Calculated properties

A Ca dopant on a La site (Ca_La) in lanthanum palladium antimonide (LaPd2Sb2) (#129) (site fraction 1/6) was studied in r2SCAN, where its average DOS within approximately ±0.4 eV of the Fermi level equals 0.369 states/eV per atom.
Within MACE-MPA-0 (machine-learned potential), a (11-20)-oriented copper chromium disulfide surface (#160) (5.3 Å slab) is found to have a surface energy of 0.5 J/m².
The (100) surface plane of Co-Fe compound CoFe (#65) (8.5 Å slab) was studied in r2SCAN, where its work function Φ equals 3.8 eV.
Within vdW-DF-cx, the (100) surface plane of Zr-Ga compound ZrGa3 (#139) (9.7 Å slab) is found to have an average DOS within approximately ±0.2 eV of the Fermi level of 0.597 states/eV per atom.
The (11-20) surface of GaVC2 (R3m) (9.8 Å film) was studied in PBEsol, where its surface energy equals 2.0 J/m².
Within LDA, a neutral Hf monovacancy (V_Hf) in hafnium zirconium nitride (HfZrN2) (#187) (36-atom host supercell) is found to have an average DOS within approximately ±0.4 eV of the Fermi level of 0.264 states/eV per atom.
Within LDA, Al6Ga2Te3Se5 (#6) is found to have a hole effective mass (harmonic mean over directions) of 0.347 m_0.
Ga3AlN4 (P3m1) was studied in revPBE+D3(BJ) (remark: doubtful: it includes the strain energy of another functional's geometry), where its ΔEf equals -0.7 eV per atom.
Within vdW-DF-cx, Cd2ZnS2Se (I-4m2) (remark: doubtful: it includes the strain energy of another functional's geometry) is found to have a ΔEf of -0.7 eV per atom.
a (110)-oriented zircon-type ZrSiO4 surface (4.7 Å slab) was studied in r2SCAN, where its ⟨dNN⟩ equals 1.724 Å, its vertical distance between the film's topmost and bottommost nuclei equals 4.228 Å and its min. internuclear distance equals 1.636 Å.
a (010)-oriented Al4P3As surface (#8) (3.9 Å slab) was studied in HSE06, where its ionization energy equals 6.4 eV.
A sheet of tetradymite-type Sb2SeTe2 (R-3m) (2 layers) was studied in MACE-MPA-0+D3(BJ) (machine-learned potential), where its energy of cleavage equals 0.4 J/m².
Within PBE, Ga2Al2SbAs3 (#160) is found to have a crystal density of 4.436 g/cm^3, a ⟨dNN⟩ of 2.507 Å, a lattice constant a of 4.162 Å, a c-axis length of 40.43 Å, an average bond length from Sb to its 4 closest atoms of 2.629 Å and an average bond length from As to its 4 closest atoms of 2.514 Å.
Within PBEsol, a Sc dopant on a vanadium site (Sc_V) (site 2 of 2) in titanium vanadium oxide (TiV3O8) (#10) (8.33% Sc substitution) is found to have an average DOS within approximately ±0.4 eV of the Fermi level of 0.407 states/eV per atom, a spin polarization around the Fermi energy of 78.94 %, a total magnetic moment per cell of 9.999 Bohr magnetons and a maximum local spin moment of 0.854 Bohr magnetons.
A two-dimensional structure of chromium trichloride was studied in HSE06, where its maximum local spin moment equals 2.798 Bohr magnetons.
Within r2SCAN, Ni3CuAuAg3Sn4 (#10) is found to have an average DOS within approximately ±0.4 eV of the Fermi level of 0.369 states/eV per atom.
Within vdW-DF-C09, a (110)-oriented MoGeSi surface (#107) (11.5 Å slab) is found to have an average DOS within approximately ±0.2 eV of the Fermi level of 0.529 states/eV per atom.
A neutral Li-on-P antisite in KLi2PS4 (I-42m) (32-atom cell) was studied in r2SCAN, where its mean outward NN displacement Δr around the defect equals -0.084 Å and its maximum host-atom displacement Δr_max equals 0.917 Å.
sodium zinc antimonide (#129) was studied in LDA, where its average DOS within approximately ±0.4 eV of the Fermi level equals 0.122 states/eV per atom.
A two-dimensional structure of Ge2MoSiO6 was studied in PBE, where its maximum local spin moment equals 1.362 Bohr magnetons.
a (10-10)-oriented Pb6S5Se surface (#164) (3.7 Å slab) was studied in PBE, where its conduction band minimum below the vacuum level equals 3.6 eV.
Within PBE, a neutral interstitial H atom (H_i) in barium titanium oxide (#38) (30-atom host supercell) is found to have a maximum host-atom displacement Δr_max of 0.319 Å.
Within PBE, a (110)-oriented niobium mononitride surface (#109) (5.1 Å slab) is found to have a conduction band minimum below the vacuum level of 2.8 eV.
hafnium zirconium carbide (Hf2ZrC3) (#71) was studied in PBE, where its ΔEf equals -1.0 eV per atom.
Within PBE, the (10-11) surface of GeP3 (R-3m) (15.4 Å film) is found to have an average DOS within approximately ±0.2 eV of the Fermi level of 0.207 states/eV per atom.
Within HSE06, wurtzite AlN (P63mc) is found to have a computed band gap Eg of 5.3 eV. In the lab, it shows a band gap of 6.2 eV (2H, 300 K).
Within LDA, iron nickel selenide (Fe2NiSe3) (#11) is found to have an average DOS within approximately ±0.4 eV of the Fermi level of 0.860 states/eV per atom and a maximum local spin moment of 0.002 Bohr magnetons.
a (111)-oriented fcc nickel surface (8.1 Å slab) was studied in PBE, where its ⟨dNN⟩ equals 2.466 Å, its vertical distance between the film's topmost and bottommost nuclei equals 6.034 Å and its min. internuclear distance equals 2.466 Å.
a (100)-oriented zirconium oxide surface (#29) (5.3 Å slab) was studied in HSE06@PBE (remark: doubtful: the cells may differ in a second way, such as a distortion that only some of them made, so their differences needn't come from the stated change), where its computed band gap Eg equals 5.6 eV. In experiments on bulk ZrO2 (phase not stated), the band gap is 5.8 eV (indirect).
Within HSE06, a (11-20)-oriented Al2PAs surface (#160) (6.0 Å slab) is found to have a conduction band minimum below the vacuum level of 4.9 eV.
Within PBE, a two-dimensional structure of CrCoS2Br2 is found to have a ⟨dNN⟩ of 2.342 Å, a thickness between the outermost atoms of 5.558 Å, a lattice constant a of 5.736 Å, a length of lattice vector b of 5.741 Å, an average bond length from Cr to its 6 closest atoms of 2.422 Å and an average bond length from Co to its 6 closest atoms of 2.331 Å.
The (110) surface of TaWMo (I4mm) (9.0 Å film) was studied in PBEsol, where its computed band gap Eg equals 0.0 eV.